First-principles data

At the BEEF-vdW on rev-vdW-DF2 geometries level, an ordered monolayer of the carboxylic acid C3H6O2 (R-COOH → RCOO* + ½ H2, R = ethyl) on bare Ni(111) (remark: not checked against measurements; a small difference, which magnifies errors) shows an energy change per molecule added on taking the packing density from 3.85 to 4.81 per nm² (negative if energy is released) of -0.9 eV and an energy change per molecule added on taking the packing density from 4.81 to 5.50 per nm² (negative if energy is released) of 0.5 eV.
According to r2SCAN+rVV10 on rev-vdW-DF2 geometries, an ordered monolayer of the amine C4H11N (R-NH2 → RNH2*, R = butyl) on pristine (110) surface of rutile TiO2 (remark: not checked against measurements; sensitive to the slab's thickness; a small difference, which magnifies errors) has an energy change per molecule added on taking the packing density from 2.61 to 3.49 per nm² (negative if energy is released) of -1.1 eV.
At the r2SCAN+rVV10 on rev-vdW-DF2 geometries level, an ordered monolayer of the alkyne C14H26 (R-C≡CH → RCC* + ½ H2, R = dodecyl) on pristine Pt(111) (remark: not checked against measurements; a small difference, which magnifies errors) shows an energy change per molecule added on taking the packing density from 3.75 to 4.28 per nm² (negative if energy is released) of -2.3 eV and an energy change per molecule added on taking the packing density from 4.28 to 5.00 per nm² (negative if energy is released) of -2.4 eV.
At the r2SCAN+rVV10 on rev-vdW-DF2 geometries level, an ordered monolayer of the thiol C18H38S (R-SH → RS* + H*, R = octadecyl, H* on a surface anion) on bare (0001)-oriented α-Al2O3 substrate (remark: not checked against measurements; a small difference, which magnifies errors) shows an energy change per molecule added on taking the packing density from 2.56 to 3.41 per nm² (negative if energy is released) of -3.1 eV and an energy change per molecule added on taking the packing density from 3.41 to 5.11 per nm² (negative if energy is released) of -2.7 eV.
At the rev-vdW-DF2 level, an ordered monolayer of the thiol C11H25NS (R-SH → RS* + ½ H2, R = 11-aminoundecyl) on pristine Ag(111) (remark: not checked against measurements; without the metal adatoms that real thiolates bind; a small difference, which magnifies errors) shows an energy change per molecule added on taking the packing density from 3.97 to 4.63 per nm² (negative if energy is released) of -1.7 eV and an energy change per molecule added on taking the packing density from 4.63 to 5.56 per nm² (negative if energy is released) of -1.5 eV.
According to rev-vdW-DF2, an ordered monolayer of the carboxylic acid C12H24O3 (R-COOH → RCOO* + H*, R = 11-hydroxyundecyl, H* on a surface anion) on pristine (110) surface of rutile SnO2 (remark: not checked against measurements; sensitive to the slab's thickness; a small difference, which magnifies errors; at one density or more, not every molecule is bonded to the surface; at one density or more, protons moved, so the layer isn't quite the equation's product) has an energy change per molecule added on taking the packing density from 3.11 to 4.66 per nm² (negative if energy is released) of -1.9 eV.
According to r2SCAN+rVV10 on rev-vdW-DF2 geometries, an ordered monolayer of the sulfonic acid C6H6O3S (R-SO3H → RSO3* + H*, R = phenyl, H* on a surface anion) on uncovered (0001) surface of the hexagonal phase of La2O3 (remark: not checked against measurements; a small difference, which magnifies errors; at one density or more, includes a rearrangement of the surface) has an energy change per molecule added on taking the packing density from 2.99 to 3.74 per nm² (negative if energy is released) of -3.3 eV and an energy change per molecule added on taking the packing density from 3.74 to 4.99 per nm² (negative if energy is released) of -1.5 eV.
At the optB88-vdW on rev-vdW-DF2 geometries level, an ordered monolayer of the carboxylic acid C12H24O3 (R-COOH → RCOO* + ½ H2, R = 11-hydroxyundecyl) on pristine Al(111) (remark: not checked against measurements; a thicker slab binds a little more weakly; a small difference, which magnifies errors) shows an energy change per molecule added on taking the packing density from 3.63 to 4.15 per nm² (negative if energy is released) of -3.3 eV and an energy change per molecule added on taking the packing density from 4.15 to 4.84 per nm² (negative if energy is released) of -3.3 eV.
At the BEEF-vdW on rev-vdW-DF2 geometries level, an ordered monolayer of the sulfonic acid C6H6O3S (R-SO3H → RSO3* + H*, R = phenyl, H* on a surface anion) on unmodified Cu2O (111) surface (remark: not checked against measurements; a non-stoichiometric surface may be more stable; a small difference, which magnifies errors; at one density or more, not every molecule is bonded to the surface; at one density or more, protons moved, so the layer isn't quite the equation's product; at one density or more, includes a rearrangement of the surface) shows an energy change per molecule added on taking the packing density from 3.23 to 4.84 per nm² (negative if energy is released) of -0.5 eV.
At the r2SCAN+rVV10 on rev-vdW-DF2 geometries level, an ordered monolayer of the sulfonic acid C12H26O3S (R-SO3H → RSO3* + H*, R = dodecyl, H* on a surface anion) on bare tetragonal SrTiO3(001), SrO-ended (remark: not checked against measurements; a small difference, which magnifies errors) shows an energy change per molecule added on taking the packing density from 2.20 to 3.30 per nm² (negative if energy is released) of -3.9 eV and an energy change per molecule added on taking the packing density from 3.30 to 4.95 per nm² (negative if energy is released) of -3.1 eV.
According to rev-vdW-DF2, an ordered monolayer of the thiol C7H8S (R-SH → RS* + ½ H2, R = benzyl) on pristine Ta(110) (remark: not checked against measurements; a small difference, which magnifies errors; at one density or more, a packing with broken molecules is lower, so the layer may not last) has an energy change per molecule added on taking the packing density from 4.35 to 5.21 per nm² (negative if energy is released) of -1.6 eV.
According to optB88-vdW on rev-vdW-DF2 geometries, an ordered monolayer of the alkyne C8H6 (Si-H* + R-C≡CH → Si-CH=CHR*, R = phenyl) on H-passivated Si(110) surface with one H per top-layer Si (remark: not checked against measurements; a small difference, which magnifies errors) has an energy change per molecule added on taking the packing density from 3.19 to 4.79 per nm² (negative if energy is released) of -2.7 eV.
At the rev-vdW-DF2 level, an ordered monolayer of the phosphonic acid C11H26NO3P (R-PO(OH)2 → RPO3H* + H*, R = 11-aminoundecyl, H* on a surface anion) on (001) face of bare monoclinic HfO2 (remark: not checked against measurements; the surface may rebuild to a lower form; a small difference, which magnifies errors; at one density or more, protons moved, so the layer isn't quite the equation's product; at one density or more, includes a rearrangement of the surface) shows an energy change per molecule added on taking the packing density from 2.53 to 3.79 per nm² (negative if energy is released) of -3.9 eV.
According to rev-vdW-DF2, an ordered monolayer of the phosphonic acid C11H23O3P (R-PO(OH)2 → RPO3H* + ½ H2, R = undec-10-enyl) on pristine Au(111) (remark: not checked against measurements; without the herringbone reconstruction; a small difference, which magnifies errors) has an energy change per molecule added on taking the packing density from 3.43 to 3.92 per nm² (negative if energy is released) of -0.9 eV and an energy change per molecule added on taking the packing density from 3.92 to 4.58 per nm² (negative if energy is released) of -1.7 eV.
At the r2SCAN+rVV10 on rev-vdW-DF2 geometries level, an ordered monolayer of the sulfonic acid C10H5F17O3S (R-SO3H → RSO3* + H*, R = 1H,1H,2H,2H-perfluorodecyl, H* on a surface anion) on pristine (110) surface of rutile GeO2 (remark: not checked against measurements; sensitive to the slab's thickness; a small difference, which magnifies errors) shows an energy change per molecule added on taking the packing density from 2.24 to 2.80 per nm² (negative if energy is released) of -3.5 eV and an energy change per molecule added on taking the packing density from 2.80 to 3.74 per nm² (negative if energy is released) of -1.7 eV.
At the BEEF-vdW on rev-vdW-DF2 geometries level, an ordered monolayer of the phosphonic acid C6H7O3P (R-PO(OH)2 → RPO3* + H2, R = phenyl) on unmodified NiAl (110) surface (remark: not checked against measurements; a small difference, which magnifies errors; at one density or more, the molecules pull a cation off the surface, and may etch it) shows an energy change per molecule added on taking the packing density from 3.46 to 4.33 per nm² (negative if energy is released) of 0.1 eV.